Relaxed structures from a DFT study of these cases:
- interstitial B in IrO2 (P42/mnm)
- a neutral Ir vacancy in IrO2 (P42/mnm)
- B trapped at a vacancy of Ir in IrO2 (P42/mnm)
- a neutral O vacancy in IrO2 (P42/mnm)
- B trapped at a vacancy of O in IrO2 (P42/mnm)
- B migration by the interstitial mechanism in IrO2 (P42/mnm)

They can include metastable forms, forms that only their symmetry keeps from distorting, and reference structures, such as a clean host or a free molecule. Many lattices were held, and may come from another functional. Learned potentials proposed many of the starting structures, and made any amorphous part.

A supercell (1 B, 48 Ir and 96 O atoms), relaxed in r2SCAN:
145
Lattice="9.0115 9.0115 0 -9.0115 9.0115 0 0 9.0115 9.5318" pbc="T T T"
O -1.337 3.106 0.018
Ir -4.497 4.504 0.004
O -3.107 5.897 0.003
O 5.843 5.907 0.018
O -1.385 7.633 0.008
O -3.121 10.392 0.008
O -1.399 12.127 0.003
O 3.112 12.14 0.001
Ir -0.009 13.52 0.004
O 1.394 14.895 0.001
Ir 2.223 6.878 1.547
Ir -6.729 11.146 1.547
O -0.863 5.378 1.596
Ir -2.252 6.76 1.593
O -3.636 8.137 1.594
O 5.358 8.147 1.582
O 0.853 8.235 1.571
O -5.358 9.789 1.572
O -0.869 9.887 1.593
O 3.65 9.891 1.589
O 8.159 9.876 1.582
Ir -2.254 11.264 1.593
Ir 2.25 11.272 1.587
Ir 6.755 11.26 1.587
O -3.642 12.645 1.596
O 0.859 12.658 1.588
O 5.365 12.652 1.591
O -0.86 14.384 1.592
O 3.646 14.377 1.588
Ir -2.25 15.775 1.587
Ir 2.256 15.763 1.587
O 0.856 17.144 1.589
O 1.134 3.833 1.651
O 3.372 5.178 1.651
B 2.253 4.505 2.383
O 1.581 5.625 3.115
O -6.086 12.398 3.115
Ir -0.118 4.476 3.22
O -1.389 7.613 3.184
O 3.124 7.623 3.17
Ir -4.501 9.009 3.18
Ir -0.005 9.015 3.18
Ir 4.506 9.011 3.173
O -3.117 10.411 3.184
O 1.388 10.405 3.175
O 5.885 10.395 3.173
O -1.374 12.121 3.178
O 3.112 12.125 3.178
O 7.535 12.119 3.195
Ir -4.387 13.547 3.22
Ir 0.007 13.521 3.18
Ir 4.499 13.515 3.18
O -3.029 14.917 3.195
O 1.394 14.91 3.179
O 5.88 14.914 3.178
O -1.379 16.64 3.173
O 3.118 16.631 3.175
Ir -0.001 18.024 3.174
O 1.382 19.412 3.171
O 0.852 8.096 4.748
O -5.358 9.928 4.748
O -3.647 8.178 4.771
O -0.859 9.846 4.77
O 3.644 9.866 4.763
Ir -2.22 11.254 4.773
Ir 2.251 11.256 4.762
Ir 6.725 11.252 4.777
O 5.341 12.647 4.776
O -3.559 12.676 4.797
O 0.875 12.658 4.766
O -5.278 14.404 4.795
O -0.835 14.388 4.776
O 3.631 14.377 4.766
O 8.065 14.36 4.797
Ir -6.713 15.743 4.772
Ir -2.219 15.783 4.777
Ir 2.255 15.78 4.762
Ir 6.726 15.781 4.773
O -3.633 17.155 4.758
O 0.862 17.169 4.763
O -0.873 18.892 4.759
Ir 2.208 20.304 4.772
O 0.772 21.643 4.795
Ir 0.001 8.977 6.348
O 1.384 10.376 6.338
O -5.905 12.158 6.349
O -7.612 14.878 6.349
O 3.122 16.659 6.338
Ir -4.504 18.007 6.345
Ir -0.002 18.04 6.345
Ir 4.504 18.059 6.348
O -1.409 7.608 6.363
O -3.097 10.416 6.363
O -1.345 12.109 6.361
O 3.111 12.108 6.356
Ir -4.467 13.514 6.373
Ir 0.023 13.517 6.36
Ir 4.482 13.518 6.359
O -3.078 14.906 6.367
O 1.395 14.927 6.356
O 5.851 14.926 6.361
O -5.923 16.643 6.352
O -1.378 16.644 6.367
O -3.128 19.403 6.367
O 1.418 19.403 6.352
O -1.428 21.141 6.367
Ir -0.038 22.533 6.373
O -0.849 9.857 7.936
Ir 2.25 11.226 7.925
O 0.892 12.664 7.949
O -5.349 14.376 7.943
O -0.873 14.353 7.947
O 3.613 14.371 7.95
Ir -6.759 15.747 7.939
Ir 2.256 15.809 7.925
O -8.168 17.115 7.938
O -3.633 17.148 7.932
O 0.864 17.198 7.931
O 5.354 17.178 7.935
O -5.37 18.849 7.931
O -0.873 18.899 7.932
O 3.662 18.931 7.938
Ir 2.253 20.3 7.939
O -3.633 21.693 7.947
O 0.843 21.671 7.943
Ir -2.217 11.266 7.951
O -3.617 12.648 7.961
Ir -2.237 15.772 7.953
Ir 6.723 15.769 7.95
Ir -2.269 20.275 7.953
O -0.889 23.399 7.961
Ir 0.027 13.563 9.526
O 1.367 14.998 9.503
O -5.889 16.606 9.522
O 7.592 16.63 9.527
O 3.094 16.717 9.501
Ir -4.493 17.989 9.521
Ir -0.013 18.058 9.521
Ir 4.516 18.056 9.525
O -7.6 19.329 9.501
O 1.383 19.441 9.522
O 5.926 19.417 9.528
O -5.873 21.049 9.503
Ir -4.533 22.483 9.527
Ir -0.011 27.002 9.525

A supercell (1 B, 47 Ir and 96 O atoms), relaxed in r2SCAN:
144
Lattice="9.0115 9.0115 0 -9.0115 9.0115 0 0 9.0115 9.5318" pbc="T T T"
O -1.4 3.116 0
Ir -4.51 4.516 0
Ir -0.001 4.496 0
O -3.109 5.903 0
O 1.389 5.893 0
O 5.865 5.872 0
O -5.82 7.577 0
O -1.38 7.618 0
O 3.104 7.619 0
O 7.557 7.59 0
B -8.025 8.927 0
Ir -4.475 9.013 0
Ir 0.006 9.011 0
Ir 4.497 9.009 0
O -7.627 10.259 0
O -3.099 10.407 0
O 1.392 10.405 0
O 5.888 10.404 0
O -5.907 12.106 0
O -1.382 12.123 0
O 3.114 12.128 0
Ir -4.522 13.498 0
Ir 0.005 13.513 0
O 1.424 14.873 0
O 0.922 17.289 1.269
O 0.857 3.626 1.587
O -0.855 5.366 1.588
O 3.634 5.361 1.589
Ir -2.24 6.76 1.595
Ir 2.248 6.757 1.595
O 5.351 8.133 1.583
O -3.62 8.156 1.594
O 0.863 8.155 1.603
O -5.354 9.87 1.586
O -0.848 9.868 1.601
O 3.639 9.871 1.589
O 8.105 9.929 1.602
Ir -6.753 11.251 1.593
Ir -2.241 11.261 1.593
Ir 2.253 11.264 1.592
Ir 6.763 11.255 1.594
O -3.644 12.646 1.59
O 0.863 12.654 1.592
O 5.365 12.663 1.579
O -0.873 14.375 1.577
O 3.641 14.367 1.614
Ir -2.265 15.762 1.551
Ir 2.271 15.764 1.563
O -1.385 16.639 3.12
Ir -0.033 18.077 3.069
Ir 0.002 4.507 3.178
O 1.386 5.904 3.19
O -1.378 7.621 3.194
O 3.107 7.62 3.189
Ir -4.499 9.01 3.177
Ir 0.01 9.007 3.212
Ir 4.5 9.008 3.177
O -3.102 10.394 3.182
O 1.393 10.403 3.191
O 5.88 10.413 3.175
O -5.901 12.136 3.171
O -1.378 12.121 3.184
O 3.12 12.124 3.183
O 7.607 12.14 3.174
Ir -4.503 13.521 3.177
Ir 0 13.525 3.173
Ir 4.512 13.518 3.185
O -3.111 14.907 3.178
O 1.366 14.939 3.152
O 5.906 14.913 3.188
O 3.106 16.648 3.156
O 1.389 19.422 3.161
Ir -2.244 15.777 4.748
Ir 2.241 15.783 4.745
O 0.856 17.176 4.702
O -0.864 18.866 4.721
O -0.856 5.376 4.771
Ir -2.245 6.766 4.784
Ir 2.241 6.772 4.787
O 0.856 8.164 4.829
O -5.369 9.873 4.761
O -0.864 9.854 4.811
O 3.643 9.873 4.77
Ir -6.759 11.267 4.76
Ir -2.25 11.261 4.772
Ir 2.252 11.267 4.771
Ir 6.762 11.261 4.76
O -8.147 12.663 4.769
O -3.637 12.655 4.758
O 0.864 12.663 4.762
O 5.375 12.655 4.773
O -5.369 14.383 4.765
O -0.856 14.388 4.76
O 3.642 14.383 4.767
O -3.642 17.161 4.759
O 5.37 17.161 4.772
O -5.892 12.125 6.348
Ir -4.5 13.518 6.347
O -3.105 14.913 6.343
O 1.386 14.916 6.341
O -1.378 16.632 6.337
O 3.107 16.631 6.343
Ir 0.01 18.019 6.32
O 1.394 19.414 6.34
O -1.378 21.132 6.348
O -1.384 7.628 6.412
O -3.131 10.414 6.357
O 1.388 10.412 6.371
O -1.405 12.14 6.357
O 3.111 12.136 6.361
Ir 0.002 13.519 6.353
Ir 4.508 13.521 6.355
O -7.646 14.938 6.379
O 5.9 14.907 6.354
O -5.906 16.648 6.375
Ir -4.498 18.021 6.354
Ir 4.5 18.02 6.354
O -3.102 19.405 6.35
Ir 0 22.537 6.358
Ir -0.033 9.065 6.463
O -0.906 9.929 7.929
Ir -2.249 11.255 7.938
Ir 2.259 11.251 7.938
O 0.857 12.638 7.944
O -5.37 14.367 7.917
O -0.856 14.377 7.943
O 3.634 14.372 7.942
Ir -2.24 15.771 7.937
Ir 2.248 15.769 7.936
O 5.35 17.144 7.948
O -3.62 17.168 7.938
O 0.863 17.167 7.929
O -5.354 18.881 7.945
O -0.848 18.88 7.931
O 3.639 18.883 7.942
Ir -2.241 20.273 7.939
Ir 2.253 20.276 7.939
O -3.644 21.658 7.942
O 0.863 21.666 7.94
O -3.647 12.663 7.953
Ir -6.74 15.764 7.969
Ir 6.746 15.761 7.98
O -0.873 23.386 7.955
O -8.089 17.288 8.264

A supercell (1 B, 48 Ir and 95 O atoms), relaxed in r2SCAN:
144
Lattice="9.0115 9.0115 0 -9.0115 9.0115 0 0 9.0115 9.5318" pbc="T T T"
O -3.135 5.902 0.001
O -5.88 7.611 0.003
O 3.129 7.622 0.009
Ir 4.51 9.015 0.004
Ir -8.854 9.17 0.013
O 1.39 10.405 0.003
O 5.892 10.397 0.005
O -1.369 12.124 0.001
O 1.397 14.92 0
O -1.339 16.685 0.005
O 2.907 3.366 0.059
O 1.577 5.62 0.062
B 2.238 4.491 0.795
O 1.11 3.813 1.506
O 3.359 5.163 1.522
Ir -6.79 11.088 1.541
O -0.865 5.385 1.584
Ir -2.253 6.76 1.588
Ir 2.223 6.873 1.63
O -3.631 8.141 1.587
O 0.857 8.236 1.608
O 5.368 8.155 1.595
O -5.381 9.769 1.578
O -0.865 9.887 1.587
O 3.651 9.891 1.591
O 8.208 9.929 1.592
Ir -2.25 11.264 1.584
Ir 2.249 11.27 1.596
Ir 6.759 11.261 1.593
O -3.641 12.64 1.578
O 5.356 12.643 1.59
O 0.862 12.66 1.592
O -0.853 14.392 1.586
O 3.637 14.369 1.593
Ir -2.234 15.792 1.584
Ir 2.257 15.769 1.591
O 0.905 17.193 1.584
Ir 0.023 4.55 3.181
O 1.364 5.984 3.204
O -1.386 7.633 3.174
O 3.096 7.702 3.207
Ir -4.499 8.984 3.18
Ir -0.011 9.045 3.194
Ir 4.516 9.044 3.187
O -3.121 10.393 3.167
O 1.385 10.429 3.199
O 5.931 10.4 3.185
O -5.89 12.031 3.174
O -1.396 12.127 3.175
O 3.108 12.135 3.189
O 7.664 12.125 3.163
Ir -4.542 13.461 3.172
Ir -0.006 13.521 3.177
Ir 4.51 13.511 3.179
O -3.168 14.914 3.152
O 1.389 14.903 3.179
O 5.901 14.909 3.179
O -1.414 16.633 3.18
O 3.128 16.602 3.188
Ir -0.008 17.997 3.176
O 1.401 19.326 3.176
Ir -2.238 6.765 4.762
Ir 2.256 6.795 4.782
O 0.863 8.185 4.786
O -0.873 9.885 4.784
O 3.659 9.917 4.78
Ir -2.269 11.263 4.756
Ir 2.252 11.284 4.792
O 5.391 12.647 4.756
O -8.125 12.663 4.752
O -3.637 12.677 4.755
O 0.845 12.657 4.776
O -5.403 14.364 4.751
O -0.884 14.385 4.753
O 3.661 14.374 4.774
O 8.14 14.358 4.764
Ir 2.253 15.747 4.773
Ir -2.289 15.766 4.756
O 0.84 17.114 4.767
O -3.657 17.18 4.778
O 5.377 17.156 4.772
O -0.853 18.866 4.771
O 3.637 18.851 4.768
Ir 2.242 20.236 4.756
Ir -2.22 20.278 4.762
O -3.12 10.387 6.343
O -5.91 12.102 6.337
O -1.433 12.133 6.343
Ir -4.536 13.511 6.343
Ir -0.035 13.516 6.344
Ir 4.54 13.51 6.346
O -3.165 14.922 6.346
O -1.409 16.617 6.343
Ir 0.024 22.532 6.35
O -1.371 7.642 6.35
Ir 0.007 9.037 6.377
O 1.416 10.389 6.385
O 3.103 12.152 6.379
O -7.623 14.937 6.354
O 1.4 14.877 6.364
O 5.932 14.911 6.35
O 3.088 16.645 6.359
O -5.882 16.651 6.37
Ir 0 17.987 6.358
Ir 4.507 18.011 6.361
Ir -4.511 18.059 6.368
O -3.099 19.427 6.352
O 1.383 19.388 6.359
O -1.344 21.122 6.35
Ir -2.28 11.253 7.935
O -3.68 12.636 7.929
O 0.753 12.609 7.94
O -5.393 14.367 7.939
O -0.95 14.36 7.91
O 3.731 14.402 7.92
Ir 2.3 15.744 7.939
Ir -6.755 15.787 7.948
Ir -2.287 15.778 7.933
Ir 6.809 15.802 7.942
O -3.64 17.19 7.938
O -0.856 18.857 7.939
O 3.644 18.879 7.944
Ir -2.217 20.266 7.938
Ir 2.248 20.266 7.94
O -3.554 21.688 7.915
O 0.875 21.672 7.941
O -0.829 23.41 7.936
O -0.813 9.938 7.964
Ir 2.167 11.247 8.014
O 0.854 17.108 7.96
O -8.087 17.231 7.961
O 5.386 17.165 7.95
O -5.384 18.918 7.985
O -1.486 12.129 9.518
Ir -0.129 13.494 9.491
O -1.388 16.622 9.525
Ir -4.495 18.011 9.529
Ir -0.003 18.026 9.53
O -3.113 19.419 9.525
O 3.108 21.133 9.53
Ir 0.012 22.538 9.531
Ir 4.496 22.524 9.529
Ir -4.389 22.555 9.491
O -3.028 23.941 9.516

A supercell (1 B, 48 Ir and 95 O atoms), relaxed in r2SCAN:
144
Lattice="9.0115 9.0115 0 -9.0115 9.0115 0 0 9.0115 9.5318" pbc="T T T"
Ir 4.513 4.514 0.003
O 5.908 5.915 0.004
O 3.115 7.631 0.006
Ir 0 9.015 -0.001
Ir 4.498 9.016 0.003
O -3.102 10.394 0.002
O 5.88 10.401 0.004
O -1.389 12.136 -0.001
O 1.394 14.917 0.001
O -1.129 2.9 0.071
B -0.039 2.173 0.869
O 0.638 3.328 1.5
Ir -6.724 11.145 1.495
O -0.875 5.357 1.579
O 3.635 5.361 1.585
Ir -2.252 6.748 1.588
Ir 2.248 6.756 1.589
O -3.62 8.138 1.591
O 0.86 8.148 1.588
O 5.372 8.17 1.593
O -5.298 9.84 1.573
O -0.86 9.874 1.59
O 3.616 9.868 1.591
O 8.293 10.125 1.603
Ir -2.244 11.266 1.589
Ir 2.237 11.269 1.593
Ir 6.614 11.298 1.636
O -3.631 12.657 1.583
O 0.855 12.665 1.589
O 5.268 12.673 1.603
O -0.854 14.402 1.586
O 3.615 14.385 1.589
Ir -2.235 15.801 1.585
Ir 2.252 15.785 1.587
O 0.916 17.219 1.591
O -5.889 12.104 3.142
Ir -0.052 4.474 3.182
O 1.389 5.844 3.16
O -1.393 7.611 3.177
O 3.105 7.588 3.177
Ir -4.479 9.003 3.181
Ir -0.002 9.003 3.176
Ir 4.466 8.999 3.185
O -3.095 10.398 3.179
O 1.378 10.403 3.185
O 5.792 10.431 3.217
O -1.382 12.129 3.176
O 3.079 12.134 3.195
O 7.516 12.154 3.208
Ir -4.503 13.509 3.165
Ir -0.003 13.53 3.176
Ir 4.464 13.531 3.194
O -3.118 14.92 3.168
O 1.383 14.927 3.177
O 5.883 14.903 3.179
O 3.131 16.632 3.176
O -1.399 16.673 3.174
Ir 0.034 18.033 3.2
O 1.455 19.364 3.165
Ir -6.746 11.258 4.744
O -0.839 5.387 4.763
O 0.862 8.127 4.756
O -3.634 8.15 4.777
O -5.346 9.878 4.76
O -0.862 9.862 4.767
O 3.6 9.852 4.781
Ir -2.239 11.268 4.767
Ir 2.23 11.261 4.788
Ir 6.715 11.263 4.79
O -3.629 12.655 4.757
O 0.856 12.664 4.77
O 5.327 12.655 4.786
O -5.371 14.354 4.759
O -0.866 14.395 4.761
O 3.632 14.391 4.786
Ir -6.766 15.737 4.758
Ir -2.26 15.784 4.757
Ir 2.256 15.781 4.764
Ir 6.754 15.764 4.765
O 0.838 17.142 4.772
O -3.663 17.163 4.768
O -0.87 18.901 4.768
O 0.837 21.634 4.754
O -1.382 7.615 6.348
Ir 0.011 8.996 6.343
O -5.898 12.125 6.345
Ir -4.494 13.503 6.349
Ir 0.004 13.533 6.347
O -3.111 14.905 6.344
O 1.394 14.928 6.35
O -5.898 16.608 6.343
O 3.122 16.644 6.349
O -1.408 16.656 6.347
O 1.397 19.415 6.342
O -3.13 10.432 6.355
O 1.38 10.394 6.377
O -1.376 12.124 6.361
O 3.095 12.117 6.375
Ir 4.488 13.52 6.375
O -7.62 14.889 6.353
O 5.893 14.906 6.363
Ir -4.529 18.015 6.361
Ir -0.007 18.036 6.354
Ir 4.513 18.03 6.36
O -3.137 19.404 6.377
O -1.408 21.139 6.356
Ir -0.003 22.518 6.352
O -0.825 9.87 7.911
Ir -2.229 11.225 7.942
O 0.873 12.682 7.943
O -5.365 14.364 7.93
O -0.837 14.443 7.917
Ir -6.747 15.758 7.94
Ir -2.259 15.78 7.934
Ir 2.261 15.796 7.937
Ir 6.777 15.79 7.946
O -3.651 17.149 7.932
O -8.1 17.181 7.931
O 0.866 17.179 7.937
O 5.38 17.174 7.95
O -0.862 18.894 7.945
O 3.636 18.886 7.942
Ir -2.257 20.276 7.949
Ir 2.247 20.278 7.936
O -3.644 21.67 7.949
O 0.853 21.664 7.942
O -0.855 23.402 7.939
Ir 2.224 11.238 8.009
O -3.619 12.651 7.955
O 3.641 14.395 7.956
O -5.395 18.854 7.971
Ir 0.15 9.134 9.503
Ir 0.02 13.601 9.492
O -3.109 14.896 9.526
O 1.391 14.972 9.515
O -5.878 16.622 9.528
O -1.394 16.635 9.531
Ir -4.479 17.999 9.527
O 1.386 19.419 9.53
O -5.9 21.125 9.524
O 3.096 21.143 9.529
Ir 0 22.54 9.53
Ir 4.487 22.536 9.525
O -1.331 25.688 9.526

A supercell (1 B, 48 Ir and 95 O atoms), relaxed in r2SCAN:
144
Lattice="9.0115 9.0115 0 -9.0115 9.0115 0 0 9.0115 9.5318" pbc="T T T"
O -3.13 5.889 0.003
O -1.402 7.62 0.001
O 3.117 7.63 0
Ir -0.011 9.013 0
Ir 4.516 9.013 0.004
O -3.152 10.416 0.007
O 1.387 10.394 0
O -1.394 12.128 0
O -3.072 14.937 0
O -1.299 16.661 0.012
Ir -6.818 11.429 1.412
O 0.809 3.728 1.539
O -0.88 5.388 1.595
O 3.646 5.389 1.578
Ir -2.262 6.755 1.594
Ir 2.245 6.77 1.584
O -3.631 8.142 1.593
O 0.855 8.155 1.588
O 5.379 8.161 1.592
O -5.579 9.702 1.616
O -0.874 9.873 1.588
O 3.64 9.869 1.589
O 8.19 9.928 1.578
Ir -2.259 11.269 1.585
Ir 2.247 11.254 1.594
Ir 6.763 11.267 1.587
O 0.861 12.648 1.592
O 5.364 12.633 1.592
O -3.642 12.669 1.578
O 3.634 14.278 1.589
O -0.842 14.396 1.587
Ir 2.326 15.69 1.583
Ir -2.234 15.789 1.586
O 1.188 17.413 1.604
B -6.934 9.451 1.962
O 1.536 19.218 3.077
Ir -0.009 4.515 3.179
O 1.382 5.905 3.173
O -1.387 7.611 3.18
O 3.11 7.623 3.175
Ir -4.449 8.978 3.218
Ir -0.007 9.014 3.177
Ir 4.499 9.013 3.18
O -3.113 10.414 3.177
O 1.38 10.405 3.188
O 5.892 10.402 3.176
O -5.899 12.138 3.159
O -1.391 12.132 3.172
O 3.111 12.105 3.191
O 7.623 12.121 3.18
Ir -4.511 13.525 3.164
Ir 0.001 13.519 3.177
Ir 4.506 13.492 3.188
O -3.123 14.911 3.166
O 1.394 14.905 3.175
O 5.895 14.896 3.185
O -1.445 16.623 3.195
O 3.16 16.591 3.193
Ir -0.093 18.002 3.202
O 0.863 21.633 4.745
Ir 2.248 6.758 4.761
O -3.58 8.155 4.795
O 0.864 8.155 4.764
O -5.327 9.856 4.781
O -0.868 9.876 4.764
O 3.624 9.869 4.773
Ir -6.718 11.245 4.751
Ir -2.253 11.272 4.761
Ir 2.243 11.263 4.788
Ir 6.742 11.267 4.77
O -3.648 12.658 4.753
O 0.857 12.657 4.775
O 5.371 12.662 4.778
O -5.374 14.38 4.755
O -0.871 14.383 4.762
O 3.641 14.374 4.771
O 8.154 14.355 4.773
Ir -2.28 15.761 4.773
Ir 2.248 15.763 4.771
Ir 6.779 15.751 4.774
O 0.823 17.138 4.769
O -3.663 17.163 4.776
O -0.926 18.854 4.784
Ir 0.008 9.021 6.349
O -5.921 12.125 6.343
O -1.399 12.137 6.349
Ir -4.519 13.508 6.341
O -7.633 14.906 6.345
O 1.401 19.389 6.338
O -1.357 7.611 6.353
O -3.106 10.403 6.355
O 1.373 10.416 6.387
O 3.113 12.124 6.358
Ir -0.009 13.525 6.352
Ir 4.504 13.523 6.36
O -3.138 14.905 6.359
O 1.382 14.913 6.36
O 5.912 14.91 6.369
O -5.896 16.618 6.353
O -1.414 16.629 6.358
O 3.12 16.634 6.354
Ir -4.529 18.031 6.361
Ir -0.017 18.017 6.358
Ir 4.529 18.014 6.369
O -3.146 19.431 6.361
O -1.387 21.122 6.359
Ir 0.009 22.507 6.35
O -0.856 9.902 7.922
Ir -2.254 11.274 7.939
O -3.653 12.646 7.93
O -5.389 14.348 7.935
O -0.89 14.394 7.92
O 3.664 14.419 7.935
Ir -6.763 15.758 7.936
Ir -2.272 15.771 7.944
Ir 2.25 15.785 7.941
O -8.093 17.221 7.933
O -3.623 17.191 7.935
O 0.852 17.165 7.942
O -0.877 18.885 7.947
O 3.65 18.875 7.941
Ir -2.265 20.277 7.948
Ir 2.248 20.254 7.936
O 0.859 21.644 7.941
O -3.626 21.691 7.94
O -0.838 23.391 7.939
Ir 2.203 11.25 8.025
O 0.829 12.661 7.962
Ir 6.806 15.79 7.95
O 5.401 17.166 7.958
O -5.416 18.859 7.973
Ir 0.119 9.181 9.485
O -1.403 12.148 9.528
O 3.129 12.198 9.453
Ir -0.044 13.565 9.512
Ir 4.541 13.569 9.518
O 1.371 14.935 9.522
O -5.845 16.554 9.515
Ir -4.506 17.978 9.516
O 5.902 19.421 9.53
O 3.114 21.109 9.526
Ir 0.006 22.523 9.531
Ir 4.506 22.499 9.523
O 1.397 23.907 9.528

A supercell (1 B, 48 Ir and 95 O atoms), relaxed in r2SCAN:
144
Lattice="9.0115 9.0115 0 -9.0115 9.0115 0 0 9.0115 9.5318" pbc="T T T"
O -1.432 3.149 -0.001
Ir -4.503 4.508 -0.001
Ir -0.003 4.496 -0.001
O -3.114 5.907 -0.001
O 1.393 5.876 -0.001
O 5.888 5.894 -0.001
O -1.381 7.618 -0.001
O 3.102 7.606 -0.001
O 7.616 7.769 -0.001
O -6.063 7.877 -0.001
Ir 0.005 9.012 -0.001
Ir 4.472 9.009 -0.001
Ir -4.443 9.067 -0.001
B 8.092 9.091 -0.001
Ir -7.639 9.4 0
O -3.023 10.403 -0.001
O 1.389 10.406 -0.001
O 5.8 10.46 -0.001
O -5.932 12.074 -0.001
O 3.109 12.132 -0.001
O -1.372 12.151 -0.001
Ir -4.519 13.494 -0.001
Ir 0.014 13.545 -0.001
O 1.412 14.931 -0.001
O 8.039 9.767 1.307
O 0.836 3.579 1.565
O 3.63 5.349 1.589
O -0.854 5.367 1.589
Ir 2.245 6.75 1.59
Ir -2.246 6.76 1.591
O 0.857 8.148 1.596
O 5.347 8.148 1.583
O -3.627 8.158 1.592
O -5.284 9.937 1.607
O -0.842 9.881 1.597
O 3.619 9.87 1.593
Ir -6.785 11.206 1.565
Ir -2.223 11.279 1.597
Ir 2.244 11.27 1.591
Ir 6.721 11.283 1.563
O -3.647 12.639 1.593
O 0.862 12.666 1.586
O 5.359 12.681 1.61
O -0.846 14.412 1.588
O 3.658 14.383 1.578
Ir -2.267 15.78 1.589
Ir 2.268 15.772 1.617
O 0.952 17.195 1.627
Ir -0.013 18 3.122
Ir 0.001 4.486 3.168
O 1.383 5.89 3.179
O -1.39 7.62 3.188
O 3.1 7.629 3.174
Ir -4.479 9.019 3.186
Ir -0.006 9.015 3.196
Ir 4.498 9.012 3.173
O -3.089 10.409 3.187
O 1.386 10.4 3.186
O 5.894 10.396 3.162
O -1.387 12.138 3.193
O 3.11 12.134 3.181
O 7.636 12.1 3.151
O -5.92 12.187 3.227
Ir -4.506 13.509 3.18
Ir 0.004 13.521 3.179
Ir 4.502 13.529 3.182
O -3.102 14.891 3.167
O 1.427 14.878 3.189
O 5.9 14.913 3.18
O -1.399 16.626 3.158
O 3.144 16.629 3.191
O 1.382 19.405 3.161
Ir 6.766 11.265 4.747
O 0.851 17.177 4.736
O -0.876 18.872 4.734
O -0.852 5.367 4.757
Ir 2.252 6.765 4.763
O 0.851 8.165 4.795
O -5.357 9.883 4.764
O -0.876 9.86 4.797
O 3.655 9.883 4.767
Ir -6.759 11.265 4.763
Ir -2.246 11.265 4.784
Ir 2.253 11.265 4.768
O 0.85 12.64 4.766
O -3.637 12.664 4.77
O 5.375 12.664 4.761
O -5.352 14.403 4.756
O -0.852 14.379 4.773
O 3.659 14.403 4.775
Ir -2.248 15.765 4.757
Ir 2.252 15.777 4.768
Ir 6.763 15.765 4.773
O -3.64 17.155 4.75
O 5.372 17.156 4.781
O 0.85 21.652 4.765
O -5.902 12.134 6.35
O 3.092 12.187 6.303
Ir -4.51 13.529 6.348
O -7.585 14.878 6.342
O -5.868 16.629 6.34
O -1.39 16.631 6.342
Ir -4.479 18.03 6.345
Ir -0.006 18.027 6.335
O -3.089 19.42 6.344
O 1.386 19.412 6.345
O -1.387 21.149 6.338
O -1.4 7.614 6.372
Ir -0.013 8.989 6.409
O -3.118 10.396 6.369
O 1.382 10.393 6.37
O -1.376 12.1 6.38
Ir 0.001 13.497 6.363
Ir 4.505 13.509 6.351
O -3.111 14.913 6.351
O 1.383 14.901 6.352
O 5.91 14.891 6.364
O 3.1 16.641 6.357
Ir 4.498 18.024 6.358
Ir 0.004 22.533 6.352
O -3.652 12.681 7.921
O -0.854 14.379 7.941
O 3.63 14.361 7.941
Ir -6.743 15.772 7.914
Ir -2.246 15.772 7.94
Ir 2.245 15.761 7.941
Ir 6.745 15.78 7.942
O -8.059 17.195 7.904
O -3.627 17.169 7.939
O 0.857 17.159 7.934
O 5.347 17.16 7.948
O -5.284 18.948 7.924
O -0.842 18.892 7.934
O 3.619 18.881 7.938
Ir -2.223 20.29 7.934
Ir 2.244 20.282 7.94
O -3.647 21.65 7.938
O 0.862 21.678 7.945
O -0.846 23.424 7.943
Ir 2.227 11.206 7.966
Ir -2.29 11.283 7.968
O 0.836 12.591 7.966
O -5.353 14.383 7.953
O -0.973 9.767 8.224
